Simulation summary

Within PBE, CoZrHfP (space group P21/m) (under uniaxial strain of -0.75% in the [100] direction) is found to have an average volume per atom of 16 Å^3/atom.